First-principles data

formula	system	functional	remark	energy of the substitutional Mn above the most stable state of Mn there [eV]	energy of the pair of substitutional Mn and a vacancy on Cu sites above the most stable state of Mn there [eV]
Mn diffusion along the coincidence interface of Cu(111) with two sheets of graphene	matched at 12:13 surface cells, rotated by 16.1°, graphene strained by -1.5% and -1.5%	RPBE+D4	the same calculation in r2SCAN missed its lab check; an idealized interface	0.00	1.12